Relaxed structures from a DFT study of these cases, among others:
- the reaction 1/2 I2(g) → I(surface) on initially bare Al(100), after adsorbing 0.8 I per nm²
- the reaction I(g) → I(surface) on initially bare Al(100), after adsorbing 0.8 I per nm²
- the reaction HI(g) → I(surface) + 1/2 H2(g) on initially bare Al(100), after adsorbing 0.8 I per nm²
- the removal of one surface atom as Al(g) on initially bare Al(100), after adsorbing 0.8 I per nm²
- the removal of one surface atom as AlI(g) on initially bare Al(100), after adsorbing 0.8 I per nm²
- the removal of one surface atom as Al(g) on bare Al(100)
- the reaction 1/2 I2(g) → I(surface) on initially bare Al(100), after adsorbing 3.1 I per nm²
- the reaction I(g) → I(surface) on initially bare Al(100), after adsorbing 3.1 I per nm²

They can include metastable forms and reference structures, such as a clean host or a free molecule. Learned potentials proposed many of the starting structures, and made any amorphous part.

The surface at one coverage (Al80I), relaxed in r2SCAN+rVV10 with the first 32 atoms held:
81
Lattice="11.281 0 0 0 11.281 0 0 0 27" pbc="T T F"
Al 1.41 1.41 2
Al 4.23 1.41 2
Al 7.051 1.41 2
Al 9.871 1.41 2
Al 1.41 4.23 2
Al 4.23 4.23 2
Al 7.051 4.23 2
Al 9.871 4.23 2
Al 1.41 7.051 2
Al 4.23 7.051 2
Al 7.051 7.051 2
Al 9.871 7.051 2
Al 1.41 9.871 2
Al 4.23 9.871 2
Al 7.051 9.871 2
Al 9.871 9.871 2
Al 0 0 3.994
Al 2.82 0 3.994
Al 5.641 0 3.994
Al 8.461 0 3.994
Al 0 2.82 3.994
Al 2.82 2.82 3.994
Al 5.641 2.82 3.994
Al 8.461 2.82 3.994
Al 0 5.641 3.994
Al 2.82 5.641 3.994
Al 5.641 5.641 3.994
Al 8.461 5.641 3.994
Al 0 8.461 3.994
Al 2.82 8.461 3.994
Al 5.641 8.461 3.994
Al 8.461 8.461 3.994
Al 1.411 1.41 5.992
Al 4.239 1.41 5.99
Al 7.042 1.41 5.99
Al 9.87 1.41 5.992
Al 1.406 4.234 6.003
Al 4.229 4.228 5.992
Al 7.052 4.228 5.992
Al 9.875 4.234 6.003
Al 1.4 7.051 6.03
Al 4.233 7.051 5.987
Al 7.048 7.051 5.987
Al 9.881 7.051 6.03
Al 1.406 9.868 6.003
Al 4.229 9.874 5.992
Al 7.052 9.874 5.992
Al 9.875 9.868 6.003
Al 0 0.001 7.989
Al 2.825 0.004 7.992
Al 5.64 0.006 8.001
Al 8.456 0.004 7.992
Al 0 2.82 7.989
Al 2.825 2.817 7.992
Al 5.64 2.815 8.001
Al 8.456 2.817 7.992
Al 2.841 5.631 7.993
Al 5.64 5.639 8.005
Al 8.44 5.631 7.993
Al 2.841 8.471 7.993
Al 5.64 8.463 8.005
Al 8.44 8.471 7.993
Al 0 5.651 8.091
Al 0 8.451 8.091
Al 1.412 1.41 10.044
Al 9.868 1.41 10.044
Al 1.428 4.184 10.026
Al 4.231 4.225 10.048
Al 7.05 4.225 10.048
Al 9.853 4.184 10.026
Al 1.428 9.918 10.026
Al 4.231 9.876 10.048
Al 7.05 9.876 10.048
Al 9.853 9.917 10.026
Al 4.233 1.41 10.052
Al 7.048 1.41 10.052
Al 1.51 7.051 10.088
Al 4.246 7.051 10.056
Al 7.035 7.051 10.056
Al 9.771 7.051 10.088
I 0.001 7.051 12.45

The surface at one coverage (Al80I4), relaxed in r2SCAN+rVV10 with the first 32 atoms held:
84
Lattice="11.281 0 0 0 11.281 0 0 0 27" pbc="T T F"
Al 1.41 1.41 2
Al 4.23 1.41 2
Al 7.051 1.41 2
Al 9.871 1.41 2
Al 1.41 4.23 2
Al 4.23 4.23 2
Al 7.051 4.23 2
Al 9.871 4.23 2
Al 1.41 7.051 2
Al 4.23 7.051 2
Al 7.051 7.051 2
Al 9.871 7.051 2
Al 1.41 9.871 2
Al 4.23 9.871 2
Al 7.051 9.871 2
Al 9.871 9.871 2
Al 0 0 3.994
Al 2.82 0 3.994
Al 5.641 0 3.994
Al 8.461 0 3.994
Al 0 2.82 3.994
Al 2.82 2.82 3.994
Al 5.641 2.82 3.994
Al 8.461 2.82 3.994
Al 0 5.641 3.994
Al 2.82 5.641 3.994
Al 5.641 5.641 3.994
Al 8.461 5.641 3.994
Al 0 8.461 3.994
Al 2.82 8.461 3.994
Al 5.641 8.461 3.994
Al 8.461 8.461 3.994
Al 1.406 1.407 6.001
Al 4.218 1.411 5.998
Al 7.051 1.412 5.986
Al 9.86 1.41 5.968
Al 1.415 4.225 5.988
Al 4.239 4.229 6.005
Al 7.04 4.238 5.998
Al 9.858 4.23 5.974
Al 1.4 7.055 5.977
Al 4.229 7.055 5.984
Al 7.058 7.057 5.975
Al 9.874 7.06 5.971
Al 1.416 9.886 6.021
Al 4.235 9.888 6.006
Al 7.039 9.888 5.998
Al 9.865 9.883 5.992
Al 11.224 2.845 7.926
Al 8.499 5.676 7.947
Al 5.647 0.038 8.037
Al 8.467 0.033 8.021
Al 2.837 2.796 8.044
Al 5.649 2.831 8.013
Al 8.441 2.807 8.014
Al 2.775 5.644 7.965
Al 5.648 5.65 8.05
Al 11.258 5.655 7.974
Al 2.8 8.419 7.98
Al 5.665 8.428 7.97
Al 8.484 8.455 7.984
Al 11.262 8.456 7.964
Al -0.001 11.266 8.016
Al 2.815 0.019 8.062
Al 4.233 9.835 9.892
Al 7.115 9.89 9.925
Al 9.872 1.426 9.978
Al 1.324 1.494 9.952
Al 1.331 4.215 9.973
Al 4.19 4.194 9.982
Al 7.148 4.238 9.966
Al 9.858 4.218 10.021
Al 4.231 7.022 10.017
Al 7.12 7.004 10.04
Al 1.338 7.124 10.03
Al 9.87 7.059 10.02
Al 1.396 9.84 10.047
Al 9.888 9.902 10.044
Al 2.73 5.622 11.687
Al 5.68 8.543 11.665
I 5.848 2.976 11.947
I 2.154 0.498 12.252
I 5.658 8.745 14.139
I 2.613 5.439 14.158

The surface at one coverage (Al80I4), relaxed in r2SCAN+rVV10 with the first 32 atoms held:
84
Lattice="11.281 0 0 0 11.281 0 0 0 27" pbc="T T F"
Al 1.41 1.41 2
Al 4.23 1.41 2
Al 7.051 1.41 2
Al 9.871 1.41 2
Al 1.41 4.23 2
Al 4.23 4.23 2
Al 7.051 4.23 2
Al 9.871 4.23 2
Al 1.41 7.051 2
Al 4.23 7.051 2
Al 7.051 7.051 2
Al 9.871 7.051 2
Al 1.41 9.871 2
Al 4.23 9.871 2
Al 7.051 9.871 2
Al 9.871 9.871 2
Al 0 0 3.994
Al 2.82 0 3.994
Al 5.641 0 3.994
Al 8.461 0 3.994
Al 0 2.82 3.994
Al 2.82 2.82 3.994
Al 5.641 2.82 3.994
Al 8.461 2.82 3.994
Al 0 5.641 3.994
Al 2.82 5.641 3.994
Al 5.641 5.641 3.994
Al 8.461 5.641 3.994
Al 0 8.461 3.994
Al 2.82 8.461 3.994
Al 5.641 8.461 3.994
Al 8.461 8.461 3.994
Al 1.42 1.4 6.003
Al 4.227 1.414 5.997
Al 7.045 1.399 6.005
Al 9.866 1.407 5.975
Al 1.425 4.232 5.988
Al 4.225 4.231 5.983
Al 7.046 4.229 5.989
Al 9.866 4.242 5.977
Al 7.05 7.048 5.974
Al 9.864 7.04 5.972
Al 1.426 7.053 5.986
Al 4.228 7.053 5.98
Al 1.423 9.884 6.002
Al 4.224 9.866 5.991
Al 7.048 9.881 5.993
Al 9.87 9.872 5.963
Al 11.235 2.857 7.928
Al 8.49 8.424 7.933
Al 11.234 8.44 7.919
Al 2.818 0.004 8.043
Al 2.838 2.812 8.033
Al 5.628 2.792 8.035
Al 8.475 2.856 7.962
Al 2.811 5.647 7.983
Al 0.008 5.657 7.969
Al 5.662 5.654 7.95
Al 8.469 5.652 7.983
Al 5.639 8.476 8
Al 5.633 11.265 8.034
Al 8.486 11.273 8.019
Al 11.259 11.266 8.002
Al 2.85 8.485 8.057
Al 1.356 1.491 9.938
Al 4.269 4.235 9.93
Al 4.307 7.06 9.935
Al 7.113 9.749 9.94
Al 7.056 1.438 9.968
Al 9.892 1.373 9.982
Al 1.399 4.197 10.007
Al 7.007 4.262 10.02
Al 9.929 4.324 9.985
Al 7.07 7.032 10.021
Al 1.368 7.096 10.017
Al 9.859 7.071 10.014
Al 1.336 9.805 9.959
Al 9.873 9.835 9.998
Al 8.543 2.885 11.664
Al 2.888 5.668 11.659
I 2.106 0.021 12.111
I 6.152 11.022 12.068
I 8.574 2.873 14.148
I 2.884 5.612 14.144

The surface at one coverage (Al80I8), relaxed in r2SCAN+rVV10 with the first 32 atoms held:
88
Lattice="11.281 0 0 0 11.281 0 0 0 27" pbc="T T F"
Al 1.41 1.41 2
Al 4.23 1.41 2
Al 7.051 1.41 2
Al 9.871 1.41 2
Al 1.41 4.23 2
Al 4.23 4.23 2
Al 7.051 4.23 2
Al 9.871 4.23 2
Al 1.41 7.051 2
Al 4.23 7.051 2
Al 7.051 7.051 2
Al 9.871 7.051 2
Al 1.41 9.871 2
Al 4.23 9.871 2
Al 7.051 9.871 2
Al 9.871 9.871 2
Al 0 0 3.994
Al 2.82 0 3.994
Al 5.641 0 3.994
Al 8.461 0 3.994
Al 0 2.82 3.994
Al 2.82 2.82 3.994
Al 5.641 2.82 3.994
Al 8.461 2.82 3.994
Al 0 5.641 3.994
Al 2.82 5.641 3.994
Al 5.641 5.641 3.994
Al 8.461 5.641 3.994
Al 0 8.461 3.994
Al 2.82 8.461 3.994
Al 5.641 8.461 3.994
Al 8.461 8.461 3.994
Al 1.406 1.403 6.004
Al 4.222 1.413 5.961
Al 7.038 1.39 6.008
Al 9.852 1.397 5.972
Al 1.414 4.238 6.004
Al 4.249 4.243 5.972
Al 9.879 4.228 5.961
Al 7.063 4.251 6.008
Al 1.398 7.03 6.008
Al 4.212 7.038 5.972
Al 7.047 7.043 6.004
Al 9.862 7.053 5.961
Al 1.423 9.891 6.008
Al 4.239 9.868 5.961
Al 7.054 9.878 6.004
Al 9.89 9.884 5.972
Al 2.868 0.003 7.993
Al 8.471 0.002 8.018
Al 5.635 2.84 7.973
Al 8.466 2.8 7.972
Al 11.22 2.78 7.959
Al 2.881 2.86 7.959
Al 2.83 5.642 8.018
Al 5.63 5.639 8.018
Al 8.509 5.644 7.993
Al 11.233 5.637 7.993
Al 2.825 8.441 7.972
Al 5.58 8.421 7.959
Al 8.521 8.501 7.959
Al 11.276 8.481 7.973
Al 5.593 11.278 7.993
Al 11.271 11.279 8.018
Al 1.465 1.477 9.88
Al 1.355 4.164 9.88
Al 7.105 7.117 9.88
Al 6.996 9.805 9.88
Al 7.207 1.362 10.017
Al 6.894 4.278 10.016
Al 1.567 7.003 10.017
Al 1.253 9.918 10.016
Al 4.323 1.781 10.102
Al 9.778 3.86 10.102
Al 9.963 7.421 10.102
Al 4.138 9.5 10.102
Al 2.847 0.092 11.619
Al 11.254 5.549 11.619
Al 8.487 5.732 11.619
Al 5.613 11.189 11.619
I 9.3 1.839 11.864
I 4.8 3.802 11.863
I 3.66 7.479 11.863
I 10.441 9.443 11.863
I 2.119 0.364 13.989
I 0.7 5.279 13.99
I 7.759 6.005 13.989
I 6.341 10.92 13.99

The surface at one coverage (Al80I12), relaxed in r2SCAN+rVV10 with the first 32 atoms held:
92
Lattice="11.281 0 0 0 11.281 0 0 0 27" pbc="T T F"
Al 1.41 1.41 2
Al 4.23 1.41 2
Al 7.051 1.41 2
Al 9.871 1.41 2
Al 1.41 4.23 2
Al 4.23 4.23 2
Al 7.051 4.23 2
Al 9.871 4.23 2
Al 1.41 7.051 2
Al 4.23 7.051 2
Al 7.051 7.051 2
Al 9.871 7.051 2
Al 1.41 9.871 2
Al 4.23 9.871 2
Al 7.051 9.871 2
Al 9.871 9.871 2
Al 0 0 3.994
Al 2.82 0 3.994
Al 5.641 0 3.994
Al 8.461 0 3.994
Al 0 2.82 3.994
Al 2.82 2.82 3.994
Al 5.641 2.82 3.994
Al 8.461 2.82 3.994
Al 0 5.641 3.994
Al 2.82 5.641 3.994
Al 5.641 5.641 3.994
Al 8.461 5.641 3.994
Al 0 8.461 3.994
Al 2.82 8.461 3.994
Al 5.641 8.461 3.994
Al 8.461 8.461 3.994
Al 9.874 4.226 5.942
Al 4.234 9.867 5.942
Al 1.414 1.402 5.989
Al 4.242 1.399 6.003
Al 7.062 1.408 6.017
Al 9.875 1.392 5.984
Al 1.429 4.218 5.97
Al 4.242 4.215 5.97
Al 7.052 4.222 5.995
Al 1.421 7.049 6.017
Al 4.235 7.032 5.984
Al 7.054 7.043 5.989
Al 9.882 7.04 6.003
Al 1.412 9.863 5.995
Al 7.069 9.858 5.971
Al 9.883 9.855 5.969
Al 0.002 2.833 7.88
Al 5.642 8.474 7.88
Al 2.813 0.009 7.982
Al 2.831 2.804 8.048
Al 5.629 2.799 8.012
Al 8.45 2.89 7.991
Al 2.904 5.547 7.996
Al 5.65 5.596 8.032
Al 8.453 5.649 7.982
Al 11.242 5.619 7.977
Al 8.47 8.444 8.048
Al 11.269 8.44 8.012
Al 2.81 8.531 7.991
Al 0.01 11.237 8.032
Al 8.545 11.187 7.997
Al 5.601 11.26 7.978
Al 7.084 1.373 9.807
Al 1.442 7.014 9.806
Al 9.862 1.464 9.879
Al 9.932 4.281 9.943
Al 4.221 7.104 9.879
Al 4.292 9.921 9.944
Al 1.404 1.378 9.959
Al 1.429 4.222 9.979
Al 7.044 7.018 9.959
Al 7.071 9.862 9.98
Al 11.234 2.736 11.73
Al 5.592 8.375 11.73
I 2.997 0.107 11.822
I 8.637 5.747 11.821
I 6.551 2.186 12.287
I 3.309 4.296 12.337
I 0.91 7.826 12.287
I 8.947 9.934 12.333
Al 9.057 1.274 12.505
Al 3.417 6.915 12.508
Al 0.142 2.808 14.345
Al 5.78 8.446 14.345
I 9.193 1.525 15.16
I 11.199 5.154 15.23
I 3.548 7.17 15.163
I 5.562 10.793 15.228
I 2.016 1.495 15.376
I 7.652 7.131 15.375

The surface at one coverage (Al80I16), relaxed in r2SCAN+rVV10 with the first 32 atoms held:
96
Lattice="11.281 0 0 0 11.281 0 0 0 27" pbc="T T F"
Al 1.41 1.41 2
Al 4.23 1.41 2
Al 7.051 1.41 2
Al 9.871 1.41 2
Al 1.41 4.23 2
Al 4.23 4.23 2
Al 7.051 4.23 2
Al 9.871 4.23 2
Al 1.41 7.051 2
Al 4.23 7.051 2
Al 7.051 7.051 2
Al 9.871 7.051 2
Al 1.41 9.871 2
Al 4.23 9.871 2
Al 7.051 9.871 2
Al 9.871 9.871 2
Al 0 0 3.994
Al 2.82 0 3.994
Al 5.641 0 3.994
Al 8.461 0 3.994
Al 0 2.82 3.994
Al 2.82 2.82 3.994
Al 5.641 2.82 3.994
Al 8.461 2.82 3.994
Al 0 5.641 3.994
Al 2.82 5.641 3.994
Al 5.641 5.641 3.994
Al 8.461 5.641 3.994
Al 0 8.461 3.994
Al 2.82 8.461 3.994
Al 5.641 8.461 3.994
Al 8.461 8.461 3.994
Al 1.402 1.415 6.022
Al 4.236 1.411 5.988
Al 7.045 1.417 6.022
Al 9.879 1.418 6.001
Al 1.409 4.224 5.987
Al 4.237 4.231 5.957
Al 7.043 4.221 6
Al 9.87 4.223 5.956
Al 1.405 7.057 6.022
Al 4.238 7.059 6.001
Al 7.043 7.055 6.022
Al 9.877 7.051 5.988
Al 1.402 9.862 6
Al 4.229 9.864 5.956
Al 7.05 9.864 5.987
Al 9.877 9.872 5.957
Al 2.85 2.843 7.992
Al 8.487 2.845 8.038
Al 2.857 5.614 7.967
Al 5.614 5.614 8.038
Al 8.486 5.602 7.967
Al 11.258 5.609 7.992
Al 2.847 8.486 8.038
Al 8.491 8.483 7.992
Al 2.845 11.243 7.966
Al 5.618 11.249 7.992
Al 8.497 11.254 7.967
Al 11.254 11.254 8.038
Al 11.248 2.849 8.067
Al 5.611 2.853 8.068
Al 5.608 8.489 8.067
Al 11.252 8.494 8.067
Al 4.18 1.299 9.909
Al 1.427 1.41 9.892
Al 7.049 1.392 9.892
Al 9.825 1.369 9.946
Al 1.521 4.28 9.911
Al 7.09 4.275 9.947
Al 9.82 6.941 9.909
Al 1.408 7.033 9.892
Al 4.184 7.01 9.946
Al 7.068 7.05 9.892
Al 1.449 9.916 9.947
Al 7.161 9.921 9.911
I 4.662 0.119 12.385
I 2.69 3.794 12.39
I 10.304 5.762 12.385
I 8.331 9.433 12.39
I 10.212 1.645 12.689
I 6.809 3.885 12.691
I 4.572 7.287 12.689
I 1.168 9.524 12.69
Al 8.516 5.191 14.289
Al 3.261 5.585 14.29
Al 2.875 10.83 14.289
Al 8.901 11.224 14.29
I 6.862 0.799 15.41
I 2.023 1.587 15.412
I 1.223 6.441 15.411
I 7.664 7.229 15.412
I 9.582 3.66 15.936
I 4.792 4.523 15.939
I 3.94 9.299 15.937
I 10.431 10.162 15.939
